Formula	System	Method	Remark	Phonon thermal conductivity at 300 K and a defect density of 1 × 10²¹ cm⁻³ [W/m-K]
β-CSi	Si-site Sr (Sr_Si), charge +2, 2 unpaired electrons, no free-carrier scattering	PBEsol (partly with r2SCAN force constants) + T-matrix and Boltzmann transport	the same calculation in r2SCAN missed its lab check on dopants that give free carriers; the defect's scattering is probably a little low; leaves out scattering by the defect's spin or reorientation; may not be converged in the phonon mesh; rough, as it's largely extrapolated to long waves; from a small supercell, whose images affect the defect strongly	27.2